{"compound": "tetragonal Fe2LaSi2", "space_group": "I4/mmm, No. 139", "method": "r2SCAN meta-GGA", "log moment slope with log volume": 1.18, "hydrostatic bulk modulus [GPa]": 98.9}